Calculated properties

Within DFT-LDA, the Pd_Rh defect in Ir5Rh [Amm2, #38] (1 in 6) (remark: doubtful: it includes the strain energy of another functional's geometry) is found to have a substitution energy of 0.43 eV.
Ta substituting for Ca in CaPd2Ga3 [P6/mmm] (1 in 6) was studied in rev-vdW-DF2, where its density of states within about 0.4 eV of the Fermi level equals 0.402 states/eV per atom.
Ag2AuVSe4 [P-42m] was studied in SevenNet-l3i5 (machine-learned potential) (remark: doubtful: the cell and its end members may not have kept one structure), where its energy of mixing from Au3VSe4 and Ag3VSe4 in the P-43m structure equals -3.569 meV/atom.
Ir2Co3Ag [Pmm2] was studied in r2SCAN meta-GGA, where its density of states within about 0.4 eV of the Fermi level equals 1.000 states/eV per atom, its spin polarisation near the Fermi level equals -40.12 % and its largest spin moment on one atom equals 2.001 μB.
A (010) film of Rb2AgNbS4 (about 14 Å thick) was studied in r2SCAN meta-GGA, where its ionization potential equals 5.03 eV.
The Fe_Co defect in CoSi4 [P3121, #152] (1 in 6) was studied in HSE06 hybrid DFT, where its density of states within about 0.4 eV of the Fermi level equals 0.173 states/eV per atom.
Within DFT (PBEsol), PtPdV6Si4 [Pm] is found to have an energy of formation of -0.48 eV per atom.
V6CrMo4In [Imm2, #44] was studied in r2SCAN meta-GGA, where its density equals 8.249 g/cm³, its mean distance to the nearest neighbour equals 2.585 Å, its lattice constant a equals 4.327 Å, its lattice constant b equals 6.157 Å, its lattice constant c equals 12.94 Å and its mean distance from Cr to its 8 nearest neighbours equals 2.580 Å.